| Crystal | System | Theory | Remark | Distance between the center of mass and the sheet midplane [angstrom] | Lateral distance of the center of mass from the defect center [angstrom] | Angle between the line from the molecule's F to its H and the normal that points away from the sheet [degrees] | q_Bader(molecule) [e] | Closest H(molecule)···C(sheet) contact [angstrom] | F-H bond length in the molecule [Å] |
|---|---|---|---|---|---|---|---|---|---|
| one HF molecule on free-standing graphene with a divacancy | in its physisorption well | r2SCAN+rVV10 | the molecule can also react with the sheet | 2.82 | 0.77 | 156 | -0.04 | 2.10 | 0.939 |